DFT results

* clean surface of amorphous Al$_{2}$O$_{3}$, reaction Al* + 3 HCl(g) + NH3(g) → Al vacancy holding 3 H + AlCl3(NH3)(g) at a top Al atom (originally bonded to 3 O), 1.11 nm² cell: RPBE//r2SCAN+rVV10 (remark: not checked against measurements; one patch of a glass that a learned potential made) ΔE$_{rxn}$ per atom removed (overall reaction) -3.15 eV
* α-AlF3(01-12) at its fivefold site, reaction Al* + 3 F* + 2 THF(g) → Al vacancy + AlF3(THF)2(g) at a top Al atom (originally bonded to 5 F), 1.92 nm² cell: rev-vdW-DF2//r2SCAN+rVV10 (remark: not checked against measurements) ΔE$_{rxn}$ per atom removed (overall reaction) 2.50 eV